First-principles data

Q: What does DFT (r2SCAN) give for the (11-21) face of Ni6Si2B (P-62m) (without spin polarization)?
A: The specific surface energy is 2.09 J/m^2.

Q: What does DFT (r2SCAN) give for the neutral S vacancy (VS) in Ca6Cd2As2S5 (Cmmm)?
A: The change in net magnetic moment per vacancy is 0.00 Bohr magnetons.

Task: estimate the DFT (r2SCAN) result for PbHf24Si7O64 (P-42m).
Answer: calculated E_gap 2.58 eV

Q: What does DFT (r2SCAN) give for the (102) face of Ni2Pd3Pt5 (P4/mmm)?
A: The workfunction is 4.96 eV.

Task: estimate the DFT (r2SCAN) result for Mn5B2As (I4/mcm).
Answer: largest site-resolved magnetic moment 2.60 Bohr magnetons, saturation magnetization 1.52 T, absolute value of the spin polarization at E_F 30 % and energetic preference for ferromagnetism over the lowest-lying alternative ordering 15.4 meV per magnetic atom

Q: What does r2SCAN+rVV10 give for Pb11In6SnTe12I6 (P2)?
A: The heat of formation is -0.46 eV atom⁻¹.

Task: estimate the DFT (r2SCAN) result for the (101) face of Pt2CuSi (Pnma).
Answer: specific surface energy 1.36 J/m^2

Task: estimate the DFT (r2SCAN) result for NaNi18CuIn41 (P1).
Answer: heat of formation -0.15 eV atom⁻¹

Q: What does optB86b-vdW give for MnTa2F12 (R-3)?
A: The heat of formation is -3.17 eV atom⁻¹.

Task: estimate the the study of a defect (r2SCAN+rVV10, against HSE06's band edges) result for the H interstitial (H_i) in chalcopyrite CuAlTe2.
Answer: E_f(defect) at E_F = (E_V + E_C)/2 for the most favorable chemical potentials 1.28 eV

Q: What does DFT (r2SCAN) give for ZrAs2O5 (C2/c)?
A: The heat of formation is -2.15 eV atom⁻¹.

Q: What does DFT (r2SCAN) give for Co2Al3 (P-3m1)?
A: The heat of formation is -0.35 eV atom⁻¹.